DFT results

low-density a-InGaZnO4 (ρ = 4.75 g/cm³), mean spectrum of 8 random O atoms, defect-free, quenched sample 8, 1 eV broadening, energy scale calibrated to ZnO's measured peak
functional: LAK with a full core hole on r2SCAN geometries
remark: not checked against measurements; a learned potential made the glass
maximum cross-section σ_max of the 1st of 2 O K-edge absorption peaks: 0.78 Mb
cross section at the 2nd of 2 maxima in the O K-edge NEXAFS: 0.82 Mb